DFT results

crystal  symmetry  system  functional  calculated band gap [eV]
BaHgSn  #187  -  AM05  0.0
CoAlGe  #129  +2% biaxial (110) strain at constant perpendicular cell length  HSE06  0.0
Mo2Ru3Ni  #187  shear strain of +2.25% between the [11-20] and [1-100] directions  HSE06  0.0
YMoC2  #194  -  WC  0.0